Calculated properties

At the DD-PBE0 on HSE06 geometries level, Cl on a lattice site (Cl_C) in diamond (C) (charge +1, spin 1, about C2v symmetry, nucleus: Cl with 4 C at 1.69 to 2.03 Å, part of the defect, 2.03 Å from the atom with the most spin) (remark: the isotropic part lacks core polarization) shows an isotropic ³⁵Cl hyperfine coupling a of 265 MHz and an axial ³⁵Cl hyperfine coupling b (A∥ = a + 2b) of -9.35 MHz.